{"formula": "Fe4PtAl5", "sg": "P4/mmm", "xc": "PBEsol", "mass per unit volume [g/cm³]": 7.657, "mean nearest-neighbour distance [Å]": 2.471, "lattice constant a [Å]": 2.888, "lattice constant c [Å]": 14.39, "average distance from the Pt site to its 8 nearest neighbors [Å]": 2.643}
{"formula": "SnAu", "sg": "Pm-3m", "xc": "PBEsol", "mass per unit volume [g/cm³]": 12.41, "mean nearest-neighbour distance [Å]": 3.016, "lattice constant a [Å]": 3.483, "minimum distance from Au to any other atom [Å]": 3.016, "expt.": "SnAu (P63/mmc): density 11.833 g/cm³ (287.8 K, specific gravity of alloy at this composition)"}
{"formula": "Hf2V", "sg": "C2/m", "xc": "PBEsol", "mass per unit volume [g/cm³]": 12.15, "mean nearest-neighbour distance [Å]": 2.594, "lattice constant a [Å]": 9.830, "unit-cell parameter b [Å]": 4.710, "lattice constant c [Å]": 5.810, "interaxial angle β in the conventional cell [degrees]": 124.0}
{"formula": "MgNi2O3", "sg": "Immm", "xc": "r2SCAN", "mass per unit volume [g/cm³]": 5.732, "mean nearest-neighbour distance [Å]": 2.087, "lattice constant a [Å]": 2.968, "unit-cell parameter b [Å]": 4.188, "lattice constant c [Å]": 8.843, "average distance from the Ni site to its 4 nearest neighbors [Å]": 2.089}